DFT results

r²SCAN predicts that a (1 0 -1)-oriented surface of yttrium nitride (Y6N5) in C2/m, monoclinic has an electron work function of 2.23 eV. r²SCAN predicts that a (0 0 1)-oriented surface of calcium copper germanide (CaCu6Ge2) in P4/mmm, tetragonal has an electron work function of 2.65 eV. r²SCAN gives the (0001) surface of Hf2In4C5 in R-3m an electron work function of 2.62 eV. r²SCAN gives a (0 1 0)-oriented surface of hafnium palladium carbide (Hf3PdC) in Cmcm, orthorhombic an electron work function of 4.04 eV. r²SCAN gives the (11-26) surface of Sc3Mo4 in R-3m an electron work function of 3.37 eV. r²SCAN predicts that a (3 1 -2)-oriented surface of palladium gold boride (Pd4AuB) in C2/m, monoclinic has an electron work function of 5.04 eV. r²SCAN gives the (150) surface of Nb3Si in I-4 an electron work function of 3.89 eV. r²SCAN gives a (3 1 -2)-oriented surface of Fe-Pd compound Fe3Pd8 in C2/m, monoclinic an electron work function of 4.82 eV. r²SCAN+rVV10 predicts that a (1 0 0)-oriented surface of Ru-Au-Be compound RuAuBe2 in Fm-3m, cubic has an electron work function of 4.76 eV. r²SCAN gives a (0001)-oriented GeVO2 surface in R-3m, rhombohedral an electron work function of 4.32 eV. r²SCAN gives a (2 1 1)-oriented surface of ytterbium nickel phosphide (YbNi4P2) in P4_2/mnm, tetragonal (spin polarization neglected) an electron work function of 4.14 eV. r²SCAN predicts that the (010) surface of Sc2Pt in Pnma has an electron work function of 3.46 eV. PBEsol gives the (001) surface of CaNbO3 in Pnma an electron work function of 2.71 eV. r²SCAN gives a (1 1 2)-oriented TiNiSi-type MnCoSi surface an electron work function of 4.61 eV. r²SCAN predicts that a (1 1 1)-oriented surface of titanium indium boride (Ti3InB) in Pm-3m, cubic has an electron work function of 4.67 eV. r²SCAN+rVV10 predicts that a (1 1 3)-oriented surface of copper indium telluride (Cu3InTe4) in P-4m2, tetragonal has an electron work function of 4.98 eV. r²SCAN gives the (111) surface of Fe2CoCu in I4/mmm an electron work function of 4.40 eV. r²SCAN predicts that a (2 2 1)-oriented surface of tungsten osmium boride (W2OsB2) in Pnnm, orthorhombic has an electron work function of 4.97 eV. r²SCAN predicts that the (010) surface of RuNbO4 in Cmmm has an electron work function of 5.08 eV. r²SCAN predicts that the (311) surface of Sm in Fm-3m has an electron work function of 2.94 eV. Measurements on Sm (rhombohedral, R-3m) find a work function of 2.7 eV. r²SCAN gives a (1 1 0)-oriented surface of zirconium manganese silicide (ZrMnSi2) in Immm, orthorhombic an electron work function of 4.26 eV. r²SCAN predicts that a (10-12)-oriented surface of yttrium aluminum germanide (YAl2Ge2) in P-3m1, trigonal has an electron work function of 4.16 eV. r²SCAN gives a (1 0 2)-oriented Fe2GeSi surface in P4/mmm, tetragonal (spin polarization neglected) an electron work function of 4.82 eV. r²SCAN predicts that the (112) surface of Th2Hg3Sn3 in Pmmm has an electron work function of 3.94 eV. r²SCAN+rVV10 gives a (1 0 5)-oriented surface of Ta-Ru compound TaRu2 in I4/mmm, tetragonal an electron work function of 4.66 eV. r²SCAN gives a (2 1 3)-oriented Zr6ON2 surface in Pnnm, orthorhombic an electron work function of 3.15 eV. r²SCAN gives a (1 0 0)-oriented surface of Ca-Rh compound Ca5Rh2 in C2/c, monoclinic an electron work function of 2.68 eV. r²SCAN predicts that the (101) surface of RhAs in Pnma has an electron work function of 5.11 eV. r²SCAN+rVV10 predicts that a (0 1 0)-oriented surface of Y-Ga compound Y2Ga in Pnma, orthorhombic has an electron work function of 3.43 eV. r²SCAN gives a (1 0 1)-oriented surface of scandium oxide (Sc5O7) in C2/m, monoclinic an electron work function of 2.69 eV. r²SCAN gives the (081) surface of TiTa4B6 in Cmmm an electron work function of 4.68 eV. r²SCAN+rVV10 predicts that a (1 1 6)-oriented surface of Y-Pt-Al compound YPt7Al2 in I4/mmm, tetragonal has an electron work function of 4.92 eV.